Calculated properties

Crystal, Symmetry, Method, ρ [g cm⁻³], Average nearest-neighbor distance ⟨d_NN⟩ [Å], Cell length a [Å], Unit cell dimension b [Å], c [Å], Average Pb-site bond length (4 nearest neighbors) [Å]
PbHg2S2Se, Cmc21, HSE06, 6.967, 2.634, 13.37, 7.872, 6.808, 2.916